DFT results

Compound	Symmetry	System	Method	Result
ordered Hg₀.₅Zn₀.₅S₀.₅Te₀.₅	P3m1, no. 156	-0.75% biaxial strain in the (0001) plane	r2SCAN	mean atomic volume 27.0 Å³/atom
AuCu₅Cl₆	R3, no. 146	-	PBEsol+D3	calculated bandgap energy 0.16 eV
ordered Ga₀.₈Al₀.₂P₀.₄As₀.₆	I-4m2, no. 119	-	HSEsol	calculated lowest direct band-gap energy E_dir 2.009 eV
Ta₃SbO₁₀	Pmm2, no. 25	-	HSE06@PBE	calculated bandgap energy 2.89 eV